First-principles data

[RPBE//rev-vdW-DF2] Ti(HN(CH3)2)(N(CH3)2)2CpN adsorbed on N/Ti-terminated TiN(100) (remark: the same calculation in rev-vdW-DF2 missed its lab check): ΔE_form (ref. Ti(s), CH4(g), NH3(g), H2(g)) = 12.96 eV
[DD-r2SCAN] monoclinic HfO2, F_O–Si_Hf complex, lowest-energy configuration for each charge state (remark: the supercell may bias an open shell's anisotropy; not checked against measurements): minimum principal component of the elastic dipole tensor for q = 0 (positive = expansive) = -2.0 eV, P_2 (q = 0), elastic dipole tensor eigenvalue with P_1 ≤ P_2 ≤ P_3 (positive for expansion) = 1.6 eV, elastic dipole tensor, max. principal value (q = 0, > 0 for expansion) = 4.9 eV
[harmonic transition-state theory on optB88-vdW//rev-vdW-DF2] dissociation step *CH2CO → *CH2 + *CO on the (0001) facet of Ru (remark: the same calculation in rev-vdW-DF2 missed its lab check on barriers; no saddle, as the path falls straight to the products): log10 k_f(200 °C) in s⁻¹ = 9.5, log10 k_f(300 °C) in s⁻¹ = 10.2, log10 k_f(400 °C) in s⁻¹ = 10.8, log10 of the reverse rate constant in s⁻¹ at 300 °C, per site at unit coverages = 2.7, log10 of the reactive sticking probability at 300 °C = 0.0
[r²SCAN] Ba/W co-substituted Pca2₁ ZrO2 (Ba on 6.25% of cation sites, W on 6.25% of cation sites), zero external stress, one Zr28Ba2W2O64 SQS supercell, one domain, index 1 for the long axis and 3 for the polar axis, pointing along P relative to fluorite (remark: not checked against measurements; the polar phase is strongly distorted; functionals disagree widely): effective d33,f of a film clamped by its substrate, along c = -18.64 pm/V
[RPBE//rev-vdW-DF2] bond scission of adsorbed CCHCHCHO that gives CCHCHCO* and H* on tungsten (110): forward barrier E_a,fwd, referenced to the adsorbed reactant = 0.37 eV
[harmonic transition-state theory on r2SCAN+rVV10//rev-vdW-DF2] Si2H6* dissociation to SiH3SiH2* + H* on O/Mo(110) with 8.0 O atoms/nm², 1.12 nm² surface supercell (remark: the same calculation in rev-vdW-DF2 missed its lab check on clean surfaces' barriers; the layer rearranges into a higher form than its reference, and a lower one may exist; an adsorbate has partly split): log10 of the reverse rate constant in s⁻¹ at 300 °C, per site at unit coverages = 9.7
[r2SCAN-D4//ωB97X-D3(BJ)] the gas-phase dissociative ionization e⁻ + SiMe(OH)2 → Si(OH)2 + CH3⁺ + 2 e⁻ (remark: not checked against measurements): thermodynamic threshold energy at 0 K = 11.98 eV
[r2SCAN-D4//ωB97X-D3(BJ)] the gas-phase dissociative electron attachment e⁻ + SiPh(OMe)2 → Si(OMe)2 + Ph⁻ (remark: not checked against measurements): thermodynamic threshold energy at 0 K = 1.35 eV
[r2SCAN+rVV10] a-Al2O3, reaction Al-O + H2O → Al-OH + H-O of one molecule with one Al-O bond, pre-reaction complex at one 1.72 Å bond chosen for its low TS energy, attacked Al coordinated by 4 O, leaving O by 3 Al at 127° and 148° to that bond (remark: a learned potential made the glass; other bonds change too): Al–O distance (attacked atom to leaving atom) = 1.69 Å, r(Al_attacked–O_molecule) = 3.14 Å, separation between the incoming molecule's O and the transferred H = 0.98 Å, d(O_leaving–H_transferred) = 3.13 Å
[HSE06 on r2SCAN geometries] amorphous phase of In-Ga-Zn-O with 2:1:1 cation stoichiometry, Zn atom (bonded to 4 O and 1 H; to 5 O without the defect; 2.07 Å from the defect) at an O vacancy holding one H (charge +1; as H on metal; the missing O was bonded to 1 In, 1 Ga and 1 Zn; nearest metals Ga at 1.7 Å, Zn at 2.1 Å, In at 2.1 Å, In at 3.6 Å and In at 3.8 Å) (remark: such values missed their lab check; a learned potential made the glass): QCC C_Q for Zn-67 = -16.8 MHz
[HSE06 on r2SCAN geometries] amorphous indium gallium oxide with an atomic In:Ga ratio of 3:1, O atom (bonded to 4 In; 3.86 Å from the defect) at interstitial H (charge -1; as a hydroxyl; nearest metals In at 2.6 Å, In at 2.6 Å, In at 2.6 Å, In at 2.8 Å and In at 3.1 Å) (remark: such values missed their lab check; a learned potential made the glass; it may ionize in a larger cell; metals trap two of the electrons, and in HSE06 such forms are almost never as stable as charge +1; includes a lasting rearrangement of the glass): NQCC C_Q for ¹⁷O = 1.64 MHz
[r²SCAN] GaP, O_P defect, lowest-energy configuration for each charge state (remark: not checked against measurements): lowest eigenvalue of the elastic dipole tensor in charge state +1, with the Fermi level at the VBM (positive for lattice expansion) = -8.5 eV, intermediate principal component of the defect elastic dipole in charge state +1, Fermi energy at the valence-band maximum, positive for a defect that expands the host = -8.5 eV, maximum eigenvalue of the elastic dipole tensor P_ij for q = +1 and E_F = E_VBM (positive = expansive) = 0.5 eV
[r2SCAN ΔSCF] low-density a-InGaZnO4 (ρ = 5.24 g/cm³), Ga atom (neighbours O at 1.82, 1.84 and 1.87 Å; H at 1.61 Å; nearest metal Ga at 3.04 Å; 1.61 Å from the defect) at an O vacancy holding two H (charge 0; as two H on metals; the missing O was bonded to 2 In and 1 Ga; nearest metals Ga at 1.8 Å, In at 2.3 Å, In at 2.4 Å, Ga at 3.2 Å and Ga at 3.4 Å) (remark: not checked against measurements; a learned potential made the glass): core-electron binding energy shift ΔCEBE of Ga 2p from the Ga mean in the defect-free film = 0.20 eV
[r2SCAN+rVV10] In/Ta co-substituted Pca2₁ HfO2 (In on 12.5% of cation sites, Ta on 12.5% of cation sites), zero external stress, one Hf24In4Ta4O64 SQS supercell, one domain, index 1 for the long axis and 3 for the polar axis, pointing along P relative to fluorite: clamped-ion term e33^(0) = 0.61 C/m2, e33 − e33^(0), with e33^(0) the clamped-ion term = -2.14 C/m2, C33 (clamped-ion) = 449 GPa
[PBEsol + dilute-defect thermodynamics with r2SCAN vibrations] RhSi (space group P213, cubic), Rh_Si defect (remark: not checked against measurements): lg c_d at thermal equilibrium, 400 °C, stoichiometric material, c_d per lattice site = -13.5, log10 of the equilibrium defect concentration per lattice site at 400 °C with 0.2 at.% excess Rh = -2.7, log10 of the equilibrium defect concentration per lattice site at 400 °C with 0.2 at.% excess Si = -27.1
[r2SCAN-D4/SMD//B3LYP-D4] the aqueous reaction H2O + GeF(OH)2(OSiH3) → SiH3(OH) + GeF(OH)3, undissociated molecules at 1 mol/L in pure water, no explicit solvent (remark: checked against only a few measurements): Gibbs free energy of reaction at 25 °C = -5.0 kJ/mol
[r²SCAN] Rh, vacancy-assisted diffusion of substitutional Si on Rh sites, path: the lowest for long-range travel (remark: the same calculation in PBEsol missed its lab check): activation volume for migration (positive when the barrier increases with pressure) = 2.6 Å³, lowest slope of migration energy vs. tensile biaxial strain in the (111) plane among hop orientations = -88 meV/%, highest slope of migration energy vs. tensile biaxial strain in the (111) plane among hop orientations = -8 meV/%, (∂E_m/∂ε)_min over orientations, uniaxial stress along [100], tension positive = -83 meV/%, highest change in migration barrier per unit tensile strain over all orientations, uniaxial stress along [100] = 14 meV/%
[r2SCAN+rVV10] amorphous Si3N4 with surface densities of 4.3 NH2 and 4.3 NH per nm², reaction N-H* + MoCp2H2 → N-MoH2(C5H5)* + CpH (MoCp2H2 = bis(cyclopentadienyl)dihydridomolybdenum) at a full inhibitor layer of acetylacetone (enol) (bound by Hacac + NH2* → C5H7O2* + NH3; 3.4 per nm²), 1.16 nm² surface unit cell (remark: not checked against measurements; a structure isn't fully relaxed; from a constrained structure, not a true saddle; its edge-sharing tetrahedra may be unusually reactive; one patch of a glass that a learned potential made; the slab has a lower form): ΔE‡ relative to the separated reactants = 7.19 eV, barrier height measured from the adsorbed state = 7.87 eV, inhibitor-induced shift in transition-state energy (inhibited minus uninhibited surface, each at its best site) = 5.79 eV
[ωB97M-V//ωB97X-D3(BJ)] intermediate species in the vapor-phase ligand exchange of SiF4 with AlH(CH3)2 producing SiHF3 and Al(CH3)2F, on the singlet surface, new bonds made with the old ones still present (remark: not checked against measurements): ΔH_298 with respect to the isolated reactants = -22.4 kJ/mol
[LAK + Landauer transport] (21-34) TB in hcp-Os (remark: the same calculation in r2SCAN missed its lab check): Sharvin-corrected specific resistance = 0.945 fΩ m², mean electron reflection probability = 56.7 %, ballistic Landauer conductance per unit area = 0.6002 ×10¹⁵ S/m²
[r²SCAN] La-substituted wurtzite AlN (25% of all cation sites) with substitution limited to every second c-plane cation layer, Al36La12N48 supercell, cell shape and volume relaxed to zero stress (remark: the same calculation in r2SCAN+rVV10 missed its lab check): ε_∞,⊥ = 5.80, extraordinary component of the high-frequency dielectric tensor, E ∥ c = 5.39
[DD-PBE0 on HSE06 geometries] hafnon (HfSiO4), Va_Hf–Va_O complex, charge -3, spin 1/2, about Cs symmetry, nucleus: Hf with 7 O at 1.97 to 2.28 Å, 3.11 Å from the atom with the most spin (remark: the isotropic part lacks core polarization): A_iso(¹⁷⁷Hf) = 3.72 MHz, axial part (A∥ − A_iso)/2 of the ¹⁷⁷Hf hyperfine tensor = 2.40 MHz
[transition-state theory on ωB97M(2)//PBE0-D3(BJ)] the gas-phase reaction ZnH2 + H2S → ZnH(SH) + H2 (remark: not checked against measurements; the barrier from the reactants' complex may be much higher): log10 of the pseudo-first-order rate constant in s⁻¹ at 100 Pa of co-reactant and 200 °C = -3.5, log10 of the pseudo-first-order rate constant in s⁻¹ at 100 Pa of co-reactant and 300 °C = -2.1, log10 of the pseudo-first-order rate constant in s⁻¹ at 100 Pa of co-reactant and 400 °C = -1.1
[HSE06 ΔSCF] amorphous Al2O3 layer on a bixbyite-structured In2O3(001) substrate, Al atom (bonded to 4 O at 1.73 to 1.83 Å; 1.0 Å into the amorphous Al2O3 from the interface) in a stack (remark: atoms' shifts narrowly missed their lab check; one small model of the interface; the frozen core made Al's shifts 12% off in test molecules): Al 2p core-level shift with respect to the mean binding energy in the a-Al2O3 interior = -0.23 eV